Simulation summary

anti-CdI2-type Ti2O in P-3m1, (10-10) surface, 5.2 Å film | DFT-PBE | E_surf: 2.5 J/m2
Al3In2GaSe6, two-dimensional structure | DFT-PBEsol | formation enthalpy: -0.6 eV atom⁻¹
trigonal Ru2Ir (0001) surface in P-3m1, film thickness 13.2 Å | PW91 | work function: 5.2 eV
ZrTi3O8 in I-42m | MACE-MPA-0 (machine-learned potential) | V/N: 11 Å³ per atom
trigonal ordered In0.5Ga0.25Al0.25P (11-20) surface in P3m1, film thickness 10.1 Å | DFT-r2SCAN | calculated Eg: 1.9 eV; vs lab value: bulk In0.5Ga0.25Al0.25P (alloy, F-43m): band gap 2.25 eV (disordered alloy, at direct-indirect crossover composition)
orthorhombic GdY5 in Amm2 | SevenNet-l3i5 (machine-learned potential) | lowest ω_opt(Γ) (< 0 if imaginary): 45.84 cm-1
ferroelectric orthorhombic zirconia | DFT-r2SCAN (remark: doubtful: it includes the strain energy of another functional's geometry) | formation enthalpy: -3.8 eV atom⁻¹; vs lab value: ZrO2 (monoclinic, P21/c): formation enthalpy -1080 kJ/mol (298 K)
Mo (molybdenum) | DFT (LDA) | density of states N(E) averaged over approximately EF ± 0.4 eV: 0.664 states/eV per atom
Ti3WAl8 in Amm2, Zr substituting for Ti (site 2 of 3), 1 in 9 | DFT-PBE | density of states N(E) averaged over approximately EF ± 0.4 eV: 0.511 states/eV per atom
Si3Ge2Sn in Cm | PET-OMat-S (machine-learned potential) | bulk elastic modulus: 63 GPa
L11 PtPd in R-3m, (11-20) surface, 5.5 Å film | EAM (force field) | E_surf: 2.2 J/m2
hcp Ag in P63/mmc, (0001) surface, 14.4 Å film | PET-OMat-S (machine-learned potential) | E_surf: 0.7 J/m2; vs lab value: Ag (Fm-3m): mean surface energy 1.14 J/m² (crystal-vapor)
ZnSnO3 in C2/m | rigid-ion Morse (force field) | bulk elastic modulus: 150 GPa
hexagonal RbC8 (rubidium graphite) in P6/mmm | PW91 | density of states N(E) averaged over approximately EF ± 0.2 eV: 0.224 states/eV per atom
Mg2SnSiO6 in R3, B substituting for Si, 1 in 4 | DFT-PBE | net magnetic moment of the simulation cell (spin only): 1 μB | largest on-site spin moment: 0.206 μB
GeSSe, neutral antisite S on the Se sublattice (S(Se)) in a sheet, 36-site supercell | SCAN (remark: doubtful) | ionization potential (IP): 6.4 eV
ordered Cs0.5Rb0.5, thin (010)-oriented layer, slab thickness of about 13 Å, surface indexed in the ordered cell | DFT-r2SCAN | work function: 2.2 eV
monoclinic Cd2Mn3Te5 in Cm | WC (remark: not the ground state) | calculated largest Eg near the Fermi energy: 0.308 eV | calculated E_LUMO − E_HOMO: 0.308 eV
tetragonal Ru2Al3 (001) surface in I4/mmm, film thickness 7.2 Å | DFT (LDA) (remark: doubtful) | density of states N(E) averaged over approximately EF ± 0.2 eV: 0.224 states/eV per atom
trigonal GaAl5P3As3 in P3m1, Pb at the Al position (Pb(Al)) (site 3 of 5), 1-in-20 replacement | DFT-PBEsol | substitution energy: 2.3 eV
rhombohedral Zr2IrAuSn2 (11-20) surface in R3m, film thickness 4.5 Å | DFT-r2SCAN | electron affinity χ: 3.9 eV
tetragonal Ba2S3 (110) surface in I41md, film thickness 4.3 Å | PBE+D3(BJ) | ionization potential (IP): 4.3 eV
cubic CoNi3Si8 in Pm-3m, neutral Co interstitial (Co(i)), 24-site supercell | PW91 | density of states N(E) averaged over approximately EF ± 0.4 eV: 0.221 states/eV per atom
MnGe in P213, (001) surface, 9.2 Å film | DFT (LDA) | E_surf: 1.9 J/m2